First-principles data

Task: estimate the r2SCAN+rVV10 result for C16H26N2O7 [P1].
Answer: average QTAIM charge of C 0.38 e, average QTAIM charge of H 0.20 e, average QTAIM charge of O -1.24 e and average QTAIM charge of N -1.22 e

Task: estimate the r2SCAN result for Sc6Cu2In [Immm].
Answer: average QTAIM charge of Sc 1.12 e, average QTAIM charge of Cu -2.14 e and average QTAIM charge of In -2.44 e

Task: estimate the r2SCAN result for Ca4MgZnIn2 [R-3m].
Answer: average QTAIM charge of Ca 1.29 e, average QTAIM charge of Mg 0.09 e, average QTAIM charge of Zn -1.14 e and average QTAIM charge of In -2.05 e

Q: What does r2SCAN give for Y6PdAs2Se3 [C2/m]?
A: The average QTAIM charge of Y is 1.76 e, the average QTAIM charge of Pd is -2.04 e, the average QTAIM charge of As is -1.96 e and the average QTAIM charge of Se is -1.54 e.

Q: What does r2SCAN give for Sc5NiGa2 [Pbam]?
A: The average QTAIM charge of Sc is 1.36 e, the average QTAIM charge of Ni is -2.52 e and the average QTAIM charge of Ga is -2.15 e.

Task: estimate the r2SCAN+U result for Cr3(P2O7)2 [P-1].
Answer: average QTAIM charge of Cr 1.86 e, average QTAIM charge of P 3.90 e and average QTAIM charge of O -1.51 e

Task: estimate the r2SCAN+U result for MnSnGeO6 [P42nm].
Answer: average QTAIM charge of Mn 2.07 e, average QTAIM charge of Sn 2.63 e, average QTAIM charge of Ge 2.57 e and average QTAIM charge of O -1.21 e

Task: estimate the r2SCAN result for BaIr2Ga2 [Fddd].
Answer: average QTAIM charge of Ba 1.34 e, average QTAIM charge of Ir -1.08 e and average QTAIM charge of Ga 0.41 e

Task: estimate the r2SCAN result for LaAgSn [P-6m2].
Answer: average QTAIM charge of La 1.47 e, average QTAIM charge of Ag -0.71 e and average QTAIM charge of Sn -0.77 e

Q: What does r2SCAN+rVV10 give for potassium hexachlorotellurate(IV) [P21/c]?
A: The average QTAIM charge of K is 0.88 e, the average QTAIM charge of Te is 1.82 e and the average QTAIM charge of Cl is -0.60 e.

Q: What does r2SCAN+rVV10 give for C2H2CdClN3 [C2/c]?
A: The average QTAIM charge of Cd is 1.27 e, the average QTAIM charge of C is 0.46 e, the average QTAIM charge of N is -0.59 e, the average QTAIM charge of H is 0.13 e and the average QTAIM charge of Cl is -0.67 e.

Q: What does r2SCAN give for Ni3Pt [I4/mmm]?
A: The average QTAIM charge of Ni is 0.23 e and the average QTAIM charge of Pt is -0.69 e.

Task: estimate the r2SCAN+rVV10 result for AsPO4 [Pnma].
Answer: average QTAIM charge of As 1.95 e, average QTAIM charge of P 3.87 e and average QTAIM charge of O -1.46 e

Q: What does r2SCAN+rVV10 give for Ca6AlSb2 [P-62m]?
A: The average QTAIM charge of Ca is 1.28 e, the average QTAIM charge of Al is -3.07 e and the average QTAIM charge of Sb is -2.30 e.

Q: What does r2SCAN give for Ti2PdZn3 [Fmmm]?
A: The average QTAIM charge of Ti is 1.20 e, the average QTAIM charge of Pd is -1.18 e and the average QTAIM charge of Zn is -0.40 e.

Task: estimate the r2SCAN result for Zr2Nb3Ge4 [P21/c].
Answer: average QTAIM charge of Zr 1.42 e, average QTAIM charge of Nb 0.79 e and average QTAIM charge of Ge -1.30 e

Q: What does r2SCAN give for K2Ca2Ge2O7 [P-31m]?
A: The average QTAIM charge of K is 0.85 e, the average QTAIM charge of Ca is 1.60 e, the average QTAIM charge of Ge is 2.42 e and the average QTAIM charge of O is -1.39 e.

Q: What does r2SCAN give for NbRuPtGa [I-4m2]?
A: The average QTAIM charge of Nb is 1.41 e, the average QTAIM charge of Ru is -0.58 e, the average QTAIM charge of Pt is -1.15 e and the average QTAIM charge of Ga is 0.32 e.

Task: estimate the r2SCAN+rVV10 result for KTe6 [C2/c].
Answer: average QTAIM charge of K 0.81 e and average QTAIM charge of Te -0.13 e

Q: What does r2SCAN give for Li2VTeO6 [Pnn2]?
A: The average QTAIM charge of Li is 0.91 e, the average QTAIM charge of V is 2.23 e, the average QTAIM charge of Te is 3.42 e and the average QTAIM charge of O is -1.24 e.

Task: estimate the r2SCAN result for Ti4Ta2WMo2 [P-1].
Answer: average QTAIM charge of Ti 1.01 e, average QTAIM charge of Ta -0.05 e, average QTAIM charge of W -1.53 e and average QTAIM charge of Mo -1.21 e

Q: What does r2SCAN give for MnCo2 [C2/m]?
A: The average QTAIM charge of Mn is 0.37 e and the average QTAIM charge of Co is -0.19 e.

Q: What does r2SCAN give for Cr8Ir [I4/mmm]?
A: The average QTAIM charge of Cr is 0.20 e and the average QTAIM charge of Ir is -1.56 e.

Q: What does r2SCAN give for EuTiN2 [Pmmn]?
A: The average QTAIM charge of Eu is 1.49 e, the average QTAIM charge of Ti is 1.94 e and the average QTAIM charge of N is -1.71 e.